Simulation summary

The reaction O-H* + Hf(MeCp)2Me(OMe) → O-Hf(MeCp)2Me* + MeOH (Hf(MeCp)2Me(OMe) = methoxo(methyl)bis(methylcyclopentadienyl)hafnium) at a full inhibitor layer of ethanol (bound by EtOH + OH* → C2H5O* + H2O; 5.9 per nm²) on a-HfO<sub>2</sub> slab with 6.7 surface OH per nm² (1.19 nm² supercell, gas pressure 10 Pa) was studied in transition-state theory on optB88-vdW//r2SCAN+rVV10 (remark: not checked against measurements; a surface atom is drawn up, over an unknown barrier; one patch of a glass that a learned potential made; the separated products may be too high; with estimated vibrations), where its Arrhenius activation energy of desorption of the gaseous product (250 °C) equals 0.42 eV and its log10 of the rate constant of desorption of the gaseous product in s⁻¹ (250 °C) equals 11.6.
The reaction C2F3O2* + H2O → CF3COOH + OH* at a full inhibitor layer of CF3COOH (bound by CF3COOH + OH* → C2O2F3* + H2O; 3.4 per nm²) on a-SiO<sub>2</sub> slab with 4.1 surface OH per nm² (1.45 nm² supercell, gas pressure 10 Pa) was studied in transition-state theory on HSE06-D3(BJ)//r2SCAN+rVV10 (remark: r2SCAN+rVV10 missed its lab check on layers' densities and losses; one patch of a glass that a learned potential made; the slab has a lower form; with estimated vibrations), where its Arrhenius activation energy of desorption of the gaseous product (250 °C) equals 0.59 eV and its log10 of the rate constant of desorption of the gaseous product in s⁻¹ (250 °C) equals 11.5.
The reaction C3H7O* + H2O → iPrOH + OH* at a full inhibitor layer of isopropanol (bound by iPrOH → C3H7O* + ½ H2; 3.8 per nm²) on bare Ru(0001) (1.57 nm² cell, gas at 10 Pa) was studied in transition-state theory on r2SCAN+rVV10 (remark: this method missed its lab check on layers' densities and losses; a structure isn't fully relaxed), where its Arrhenius activation energy of desorption of the gaseous product (250 °C) equals 0.80 eV, its log10 of the prefactor of desorption of the gaseous product in s⁻¹ (250 °C) equals 17.8 and its log10 of the rate constant of desorption of the gaseous product in s⁻¹ (250 °C) equals 10.1.
Within transition-state theory on optB88-vdW//r2SCAN+rVV10, the reaction F* + MoCl5 → Cl* + MoFCl4 on TiN(111) fully covered by F atoms sitting where the next N layer would be (0.93 nm² supercell, gas pressure 10 Pa) (remark: not checked against measurements; with estimated vibrations) is found to have a Arrhenius activation energy of desorption of the gaseous product (250 °C) of 0.63 eV and a log10 of the rate constant of desorption of the gaseous product in s⁻¹ (250 °C) of 11.9.